Computed values

1. (10-10) TiNbC2 surface in R-3m, 4.5 Å thick film: r²SCAN density of states within about 0.2 eV of the Fermi level 0.625 states/eV per atom
2. (11-20) Ni4InSb surface in P-6m2, 6.4 Å thick film: LDA density of states within about 0.2 eV of the Fermi level 0.950 states/eV per atom
3. (100) Hf2TaC3 surface in C2/m, 13.6 Å thick film: PBEsol (remark: doubtful: the k-mesh, or the interpolation on it, may be too coarse) density of states within about 0.2 eV of the Fermi level 0.179 states/eV per atom
4. (11-20) LaY surface in P-6m2, 7.1 Å thick film: PBE density of states within about 0.2 eV of the Fermi level 1.541 states/eV per atom